DFT results

Task: estimate the r2SCAN with HSE06 band edges result for a vacancy on the B sublattice in calcite-type indium(III) borate (remark: further charges may be stable).
Answer: unpaired electrons (charge +2) 1, unpaired electrons (charge +1) 0.00, unpaired electrons (charge -1) 0.00, unpaired electrons (charge -2) 1 and unpaired electrons (charge -3) 0.00

Q: What does r2SCAN with HSE06 band edges give for a vacancy on the Ta sublattice in Sr$_{2}$TaN$_{3}$ (space group C2/c)?
A: The unpaired electrons (charge +3) is 0.00, the unpaired electrons (charge +1) is 0.00, the unpaired electrons (charge 0) is 1, the unpaired electrons (charge -1) is 0.00, the unpaired electrons (charge -3) is 0.00 and the unpaired electrons (charge -4) is 1.

Q: What does r2SCAN with HSE06 band edges give for Mg on the Be site in MgBeSi$_{2}$P$_{4}$ (space group I-4) (in the growth that favours it most) (remark: Its formation energy is below zero at every Fermi level, so either the crystal takes up this defect in bulk, or a competing phase that would limit it isn't listed)?
A: The formation energy with Fermi level in mid gap is -0.12 eV.

Q: What does r2SCAN with HSE06 band edges give for C on N's site in orthorhombic ZnGeN2 (space group Pna21) (site 4a at 0.1 0.14 0.39)?
A: The zero phonon line (electron capture at charge 0) is 1.83 eV, the relaxation energy (electron capture at charge 0) is 0.50 eV, the mean phonon energy (electron capture at charge 0) is 59 meV, the lower bound on the Huang Rhys factor (electron capture at charge 0) is 8.4, the classical barrier to nonradiative capture (electron capture at charge 0) is 0.90 eV and the emission peak if radiative (electron capture at charge 0) is 1.33 eV.

Q: What does r2SCAN with HSE06 band edges give for Tb on the Cu site in sulvanite-type copper tantalum sulfide (in the growth that favours it most)?
A: The formation energy with Fermi level at valence band top (charge +2) is 0.70 eV, the formation energy with Fermi level at valence band top (charge +1) is 1.89 eV, the formation energy with Fermi level at valence band top (charge 0) is 3.95 eV and the formation energy with Fermi level at valence band top (charge -1) is 6.66 eV.

Q: What does r2SCAN with HSE06 band edges give for Se on the Ga site in chalcopyrite CGSe (space group I-42d) (in the growth that favours it most)?
A: The formation energy with Fermi level at valence band top (charge +1) is 1.12 eV, the formation energy with Fermi level at valence band top (charge 0) is 1.59 eV, the formation energy with Fermi level at valence band top (charge -1) is 2.44 eV, the formation energy with Fermi level at valence band top (charge -2) is 4.06 eV and the formation energy with Fermi level at valence band top (charge -3) is 5.51 eV.

Q: What does r2SCAN+rVV10 with HSE06 band edges give for N on the S site in cesium tetrathioarsenate (space group Pnma) (site 4c at 0.21 0.25 0.75)?
A: The zero phonon line (hole capture at charge -1) is 2.06 eV, the relaxation energy (hole capture at charge -1) is 0.96 eV, the emission peak if radiative (hole capture at charge -1) is 1.10 eV and the emission width at 300 K (hole capture at charge -1) is 0.56 eV.

Task: estimate the r2SCAN with HSE06 band edges result for N on the O site in barium tungsten oxide-II (site 4e at 0.22 0.73 0.55, in the growth that favours it most).
Answer: formation energy with Fermi level at valence band top (charge +3) -2.11 eV, formation energy with Fermi level at valence band top (charge +2) -1.31 eV, formation energy with Fermi level at valence band top (charge +1) 0.45 eV, formation energy with Fermi level at valence band top (charge 0) 2.56 eV and formation energy with Fermi level at valence band top (charge -1) 4.72 eV

Q: What does DFT-r2SCAN give for the (1 0 0) surface plane of Pt$_{2}$GaSn (space group P2$_{1}$/m) (top layer 2 Pt, then Sn)?
A: The tensile surface stress averaged over directions is -0.1 N/m.

Q: What does DFT-r2SCAN give for the (001) surface of PtB (space group I4/mmm) (ending in B over 2 Pt)?
A: The tensile surface stress averaged over directions is -1.0 N/m.

Q: What does DFT-r2SCAN give for Sn as a dilute alloying solute in MnCu$_{7}$ (space group Fm-3m) (remark: it replaces Mn; with a chemical potential of -0.18 eV for the replaced atom)?
A: The heat of solution from its element is 0.13 eV.

Q: What does DFT-r2SCAN give for the (0 0 1) surface plane of Sr$_{2}$CuO$_{2}$(CO$_{3}$) (space group I4/m) (top layer half a plane of O, then half a plane of O$_{4}$C$_{4}$, half a plane of O and Sr)?
A: The empty surface states below conduction bottom is 0.21 eV and the tensile surface stress averaged over directions is -1.3 N/m.

Q: What does DFT-r2SCAN give for the (1 0 0) surface plane of ordered CaIn$_{0.5}$Ga$_{0.5}$N (space group P4mm) (top layer half a plane of CaGaN, then CaInN)?
A: The work function is 3.20 eV.

Task: estimate the r2SCAN with HSE06 band edges result for F on O's site in SrLu2O4 (space group Pnma) (site 4c at 0.48 0.25 0.28, in the growth that favours it most).
Answer: formation energy with Fermi level in mid gap -0.82 eV

Q: What does r2SCAN+rVV10 with HSE06 band edges give for O on Sb's site in CuAu-ordered Ga2SbAs (space group P-4m2) (in the growth that favours it most) (remark: further charges may be stable)?
A: The formation energy with Fermi level at valence band top (charge +1) is 2.22 eV, the formation energy with Fermi level at valence band top (charge -1) is 2.32 eV and the formation energy with Fermi level at valence band top (charge -2) is 3.79 eV.

Q: What does DFT-HSE06 give for Sn on As's site in Ti2Rh2SbAs (space group Pm) (site 1b at 0.62 0.5 0.37)?
A: The transition level above valence band (0/-1) is 0.02 eV and the transition level below conduction band (0/-1) is 1.48 eV.